First-principles data

We ran r2SCAN+rVV10 on the band of the bend of SiH bonded to three Si (2 modes per cell) at the reacting site after the step SiH2CH3* → SiH* + CH4(g) (at two bonded surface atoms (Si-SiH2CH3 and Si-H)) on H/Si(110) (H-capped everywhere but the reacting site) (supercell cross-section 1.3 nm²) (remark: the product may have lower forms) and found that its harmonic wavenumber of the band's lowest mode is 618 cm-1 and its harmonic wavenumber of the band's highest mode is 638 cm-1.
We ran r2SCAN+rVV10 on the band of the antisymmetric C-H stretch of CH3 bonded to Si (11 modes per cell) on amorphous SiO2 with 4.1 Si-CH3 per nm² (supercell cross-section 1.5 nm²) (remark: such values missed their lab check in r2SCAN+rVV10; one small patch, and a learned potential made the glass) and found that its harmonic wavenumber of the band's lowest mode is 3103 cm-1, its harmonic wavenumber of the band's highest mode is 3180 cm-1, its harmonic wavenumber (as seen by a field normal to the surface) is 3124 cm-1 and its harmonic wavenumber (as seen by a field parallel to the surface) is 3136 cm-1.
When the band of the rock of CH3 bonded to O (6 modes per cell) at the reacting site after the step O-H* + Hf(OMe)4 → O-Hf(OMe)3* + MeOH on hydroxyl-terminated monoclinic HfO2(-111) with 2.3 terminal and 2.3 bridged OH per nm² (supercell cross-section 1.3 nm²) is calculated with r2SCAN+rVV10 (remark: such values missed their lab check in r2SCAN+rVV10; the product may have lower forms), the harmonic wavenumber of the band's lowest mode is 1176 cm-1 and the harmonic wavenumber of the band's highest mode is 1199 cm-1.
When the band of the O-H stretch of hydrogen-bonded OH bonded to two Al and Hf (2 modes per cell) at the reacting site before the step O-H* + O-HfCl3* → (O)2HfCl2* + HCl (earlier: HfCl4 binds at O-H and loses Cl as HCl) on hydroxylated α-Al2O3(0001) surface with 15.3 bridging OH groups per nm² (supercell cross-section 1.4 nm²) is calculated with r2SCAN+rVV10 (remark: such values missed their lab check in r2SCAN+rVV10), the harmonic wavenumber of the band's lowest mode is 3372 cm-1 and the harmonic wavenumber of the band's highest mode is 3402 cm-1.
When the band of the bend of NH bonded to two Si (the lower in wavenumber of 2 such; 2 modes per cell) at the reacting site before the step N-H* + MoF6 → N-MoF5* + HF on β-Si3N4(0001) covered with NH2 (6.0 nm⁻²) and NH (6.0 nm⁻²) (supercell cross-section 1.5 nm²) is calculated with r2SCAN+rVV10 (remark: such values missed their lab check in r2SCAN+rVV10), the harmonic wavenumber of the band's lowest mode is 774 cm-1 and the harmonic wavenumber of the band's highest mode is 780 cm-1.
When the band of the scissor of NH2 bonded to Ga (mixed with the antisymmetric deformation of NH3 bonded to Ga; the 2nd highest in wavenumber of 4 such; 3 modes per cell) on GaN(0001) surface with 75% of the surface Ga sites terminated by NH2 and 25% by NH3 (supercell cross-section 1.0 nm²) is calculated with r2SCAN+rVV10 (remark: the slab has an unscreened polarization field), the harmonic wavenumber of the band's lowest mode is 1604 cm-1 and the harmonic wavenumber of the band's highest mode is 1614 cm-1.
When the band of the rock of CH3 bonded to Si (mixed with the antisymmetric Si-C stretch of CH3 bonded to Si; the 3rd highest in wavenumber of 3 such; 3 modes per cell) at the reacting site after the step O-H* + SiMe3(NMe2) → O-SiMe3* + HNMe2 on OH/H-terminated Ge(100)-(2×1) (one of each per dimer, all OH on the same side of the dimer row) (supercell cross-section 1.3 nm²) is calculated with r2SCAN+rVV10 (remark: the product may have lower forms), the harmonic wavenumber of the band's lowest mode is 668 cm-1 and the harmonic wavenumber of the band's highest mode is 689 cm-1.
When the band of the C-H stretch of CH bonded to C and Si (2 modes per cell) at the reacting site after the step C2H2(g) → C2H2* (at the two atoms of one dimer (bare Si and bare Si)) on otherwise H-covered 3C-SiC(001)-2×1 (supercell cross-section 1.5 nm²) is calculated with r2SCAN+rVV10 (remark: the product may have lower forms), the harmonic wavenumber of the band's lowest mode is 3069 cm-1, the harmonic wavenumber of the band's highest mode is 3092 cm-1, the harmonic wavenumber (as seen by a field normal to the surface) is 3092 cm-1 and the harmonic wavenumber (as seen by a field parallel to the surface) is 3069 cm-1.